Computed values

formula; space group; case; method; remark; result
Ga2AlInSb4; Pmm2; 1 + 1 superlattice; DFT (PBE); doubtful; "Voigt–Reuss–Hill shear modulus 21.83 GPa; E_VRH 56.08 GPa; VRH Poisson's ratio 0.285; calculated Vickers hardness (empirical relation) 3.296 GPa; speed of sound (longitudinal, polycrystalline) 3.795 km s⁻¹; isotropic aggregate V_S 2.082 km s⁻¹"
La2Te2BrCl; Pmc21; 1 + 1 superlattice; MACE-MPA-0 (machine-learned potential); -; "Voigt–Reuss–Hill shear modulus 25.99 GPa; E_VRH 67.49 GPa; maximum phonon frequency at Γ (simulation cell) 180.0 1/cm; VRH Poisson's ratio 0.298; speed of sound (longitudinal, polycrystalline) 3.864 km s⁻¹; isotropic aggregate V_S 2.072 km s⁻¹"
InAlAsBi; Pmm2, orthorhombic; -; PET-OMAD-S (machine-learned potential); -; "Voigt–Reuss–Hill shear modulus 19.38 GPa; E_VRH 51.13 GPa; maximum phonon frequency at Γ (simulation cell) 305.2 1/cm"
Ti2NbVSi3Pd; Pmmm; 2 + 2 superlattice; PET-OMAD-S (machine-learned potential); -; "Voigt–Reuss–Hill shear modulus 62.08 GPa; E_VRH 165.5 GPa; VRH Poisson's ratio 0.333; speed of sound (longitudinal, polycrystalline) 6.260 km s⁻¹; isotropic aggregate V_S 3.133 km s⁻¹; Debye temperature derived from elastic moduli 432.9 K"
WMoSe2S2; P-6m2; 2 + 2 superlattice; SevenNet-0+D3(BJ) (machine-learned potential); -; "Voigt–Reuss–Hill shear modulus 22.35 GPa; E_VRH 59.53 GPa; elastic modulus C11 164.2 GPa; elastic modulus C12 91.41 GPa; elastic modulus C13 20.47 GPa; elastic modulus C33 54.05 GPa"
intermetallic Ni6FePt; Fm-3m, cubic; 1/1 SL; EAM (force field); -; "Voigt–Reuss–Hill shear modulus 73.18 GPa; E_VRH 195.1 GPa"
La2AlGaO6 (lanthanum aluminum gallium oxide); P4/mmm, tetragonal; 1/1 SL; DFT (PBEsol); -; "Voigt–Reuss–Hill shear modulus 123.1 GPa; E_VRH 306.9 GPa"
intermetallic ZrAlFe4; Pmma, orthorhombic; 2/2 SL; MACE-MPA-0 (machine-learned potential); -; "Voigt–Reuss–Hill shear modulus 66.57 GPa; E_VRH 174.7 GPa; VRH Poisson's ratio 0.312; speed of sound (longitudinal, polycrystalline) 5.911 km s⁻¹; isotropic aggregate V_S 3.092 km s⁻¹; Debye temperature derived from elastic moduli 431.6 K"
zinc-blende AlP; -; -; DFT (LDA); -; "Voigt–Reuss–Hill shear modulus 47.15 GPa; E_VRH 119.8 GPa; elastic modulus C11 129.7 GPa; elastic modulus C12 65.33 GPa; elastic modulus C44 60.90 GPa; VRH Poisson's ratio 0.270"
Ga4AsPSb2; P-4m2, tetragonal; 1/1 SL; DFT (PBE); doubtful; "Voigt–Reuss–Hill shear modulus 28.91 GPa; E_VRH 73.61 GPa; elastic modulus C11 86.04 GPa; elastic modulus C12 38.54 GPa; elastic modulus C13 37.13 GPa; elastic modulus C33 88.72 GPa"
Cu2ScAlO4 (copper scandium aluminum oxide); P-3m1, trigonal; 1/1 SL; MACE-MPA-0 (machine-learned potential); -; "Voigt–Reuss–Hill shear modulus 49.47 GPa; E_VRH 132.3 GPa; maximum phonon frequency at Γ (simulation cell) 727.3 1/cm; VRH Poisson's ratio 0.337; speed of sound (longitudinal, polycrystalline) 6.587 km s⁻¹; isotropic aggregate V_S 3.263 km s⁻¹"
MgCdZn2S4 (magnesium cadmium zinc sulfide); P3m1, trigonal; 1/1 SL; MACE-MPA-0 (machine-learned potential); -; "Voigt–Reuss–Hill shear modulus 23.08 GPa; E_VRH 61.37 GPa; elastic modulus C11 91.06 GPa; elastic modulus C12 46.62 GPa; elastic modulus C13 38.78 GPa; elastic modulus C33 110.2 GPa"
BaNi2AsP; Cmme; 2 + 2 superlattice; MACE-MPA-0 (machine-learned potential); -; "Voigt–Reuss–Hill shear modulus 28.42 GPa; E_VRH 74.38 GPa"
Y2Au2SnGe (yttrium gold tin germanide); P3m1, trigonal; 1/1 SL; PET-OMat-S (machine-learned potential); -; "Voigt–Reuss–Hill shear modulus 41.32 GPa; E_VRH 106.3 GPa; maximum phonon frequency at Γ (simulation cell) 182.1 1/cm; VRH Poisson's ratio 0.286; speed of sound (longitudinal, polycrystalline) 3.838 km s⁻¹; isotropic aggregate V_S 2.101 km s⁻¹"
CoNiSi2Ge2; P4/mmm; 2 + 2 superlattice; PET-OMat-S (machine-learned potential); -; "Voigt–Reuss–Hill shear modulus 42.41 GPa; E_VRH 114.9 GPa; elastic modulus C11 194.9 GPa; elastic modulus C12 96.43 GPa; elastic modulus C13 104.7 GPa; elastic modulus C33 181.8 GPa"
Ga4SbPAs2; Pm, monoclinic; 1/1 SL; GFN1-xTB (tight binding); -; "Voigt–Reuss–Hill shear modulus 28.54 GPa; E_VRH 73.81 GPa"
intermetallic MnNi6Co; Amm2, orthorhombic; -; SevenNet-l3i5 (machine-learned potential); -; "Voigt–Reuss–Hill shear modulus 86.50 GPa; E_VRH 223.4 GPa; maximum phonon frequency at Γ (simulation cell) 297.7 1/cm; VRH Poisson's ratio 0.291; speed of sound (longitudinal, polycrystalline) 5.754 km s⁻¹; isotropic aggregate V_S 3.123 km s⁻¹"
BeBr2; Ibam; -; PBE+D3(BJ); -; "Voigt–Reuss–Hill shear modulus 6.82 GPa; E_VRH 16.86 GPa; VRH Poisson's ratio 0.237"
intermetallic CoPdNi2; P2/m, monoclinic; -; EAM (force field); -; "Voigt–Reuss–Hill shear modulus 59.59 GPa; E_VRH 159.1 GPa; maximum phonon frequency at Γ (simulation cell) 293.4 1/cm"
MgCdZn2O4 (magnesium cadmium zinc oxide); P4/mmm, tetragonal; 1/1 SL; SevenNet-l3i5 (machine-learned potential); -; "Voigt–Reuss–Hill shear modulus 56.77 GPa; E_VRH 151.4 GPa; elastic modulus C11 244.7 GPa; elastic modulus C12 104.7 GPa; elastic modulus C13 115.3 GPa; elastic modulus C33 203.8 GPa"
In2Al2SbAs2P; Pmm2, orthorhombic; 1/1 SL; DFT (PBE); -; "Voigt–Reuss–Hill shear modulus 30.66 GPa; E_VRH 77.71 GPa"
intermetallic NiAgCu2; I4/mmm, tetragonal; -; SevenNet-0 (machine-learned potential); -; "Voigt–Reuss–Hill shear modulus 26.29 GPa; E_VRH 73.86 GPa; elastic modulus C11 152.0 GPa; elastic modulus C12 126.1 GPa; elastic modulus C13 118.1 GPa; elastic modulus C33 141.1 GPa"
TiGaAl2Sb2As2; Pmm2, orthorhombic; 4/4 SL; PET-OMat-S (machine-learned potential); -; "Voigt–Reuss–Hill shear modulus 14.75 GPa; E_VRH 40.57 GPa"
In2Al2SbAsP2; Pmm2, orthorhombic; 1/1 SL; DFT (PBEsol); -; "Voigt–Reuss–Hill shear modulus 32.11 GPa; E_VRH 82.64 GPa"
intermetallic Sc2Ag4MgAl; P4/mmm, tetragonal; 1/1 SL; PET-OMAD-S (machine-learned potential); -; "Voigt–Reuss–Hill shear modulus 30.37 GPa; E_VRH 81.57 GPa; VRH Poisson's ratio 0.343; speed of sound (longitudinal, polycrystalline) 4.361 km s⁻¹; isotropic aggregate V_S 2.132 km s⁻¹; Debye temperature derived from elastic moduli 273.1 K"
L10 NiPd; P4/mmm, tetragonal; 1/1 SL; MACE-MPA-0 (machine-learned potential); -; "Voigt–Reuss–Hill shear modulus 73.61 GPa; E_VRH 193.7 GPa; VRH Poisson's ratio 0.316; speed of sound (longitudinal, polycrystalline) 5.138 km s⁻¹; isotropic aggregate V_S 2.667 km s⁻¹; Debye temperature derived from elastic moduli 375.6 K"
Ag3Au3InSn; P3m1; 2 + 2 superlattice; PET-OMAD-S (machine-learned potential); -; "Voigt–Reuss–Hill shear modulus 19.02 GPa; E_VRH 53.80 GPa; VRH Poisson's ratio 0.415; speed of sound (longitudinal, polycrystalline) 3.143 km s⁻¹; isotropic aggregate V_S 1.200 km s⁻¹; Debye temperature derived from elastic moduli 154.5 K"
ordered In0.5Ga0.5Sb; P-4m2, tetragonal; 2/2 SL; DFT (PBE); doubtful; "Voigt–Reuss–Hill shear modulus 19.20 GPa; E_VRH 49.71 GPa; VRH Poisson's ratio 0.294; calculated Vickers hardness (empirical relation) 2.900 GPa; speed of sound (longitudinal, polycrystalline) 3.509 km s⁻¹; isotropic aggregate V_S 1.895 km s⁻¹"
TaNb3C2N2; Pmm2, orthorhombic; 1/1 SL; MACE-MPA-0 (machine-learned potential); -; "Voigt–Reuss–Hill shear modulus 153.1 GPa; E_VRH 397.7 GPa; maximum phonon frequency at Γ (simulation cell) 683.1 1/cm"
Y2Al2SiGe; C2/m, monoclinic; 2/2 SL; PET-OMAD-S (machine-learned potential); -; "Voigt–Reuss–Hill shear modulus 59.17 GPa; E_VRH 144.3 GPa"
FeCoPt2Pd2Ni2; Pmmm, orthorhombic; 1/1 SL; MACE-MPA-0 (machine-learned potential); -; "Voigt–Reuss–Hill shear modulus 84.46 GPa; E_VRH 221.9 GPa"
AuCuPd; P2/m; 1 + 1 superlattice; PET-OMat-S (machine-learned potential); -; "Voigt–Reuss–Hill shear modulus 34.17 GPa; E_VRH 95.09 GPa"